First-principles data

Task: estimate the r²SCAN result for TaFeGe (space group Pnma).
Answer: ΔE<sub>f</sub> -0.28 eV atom⁻¹

Task: estimate the r²SCAN result for Hf2O(AsO4)2 (space group C2/m).
Answer: ΔE<sub>f</sub> -2.49 eV atom⁻¹

Q: What does r2SCAN+rVV10 give for CaPtP (space group Pmc2<sub>1</sub>)?
A: The ΔE<sub>f</sub> is -1.27 eV atom⁻¹.

Q: What does r²SCAN give for Th3PN3 (space group R-3)?
A: The ΔE<sub>f</sub> is -1.82 eV atom⁻¹.

Task: estimate the r2SCAN+rVV10 result for ScGe<sub>3</sub>Te<sub>6</sub> (space group P-1).
Answer: ΔE<sub>f</sub> -0.37 eV atom⁻¹

Task: estimate the r²SCAN result for CuPtF<sub>6</sub> (space group P-1).
Answer: ΔE<sub>f</sub> -1.66 eV atom⁻¹

Q: What does r2SCAN+rVV10 give for neodymium monoantimonide (NdSb) (space group Fm-3m)?
A: The ΔE<sub>f</sub> is -1.45 eV atom⁻¹.
Measurements on it find a formation enthalpy of -58.8 kcal/mol, or -1.27 eV/atom (NaCl type).

Q: What does r²SCAN give for Mg3CdO4 (space group Pmn21)?
A: The ΔE<sub>f</sub> is -2.44 eV atom⁻¹.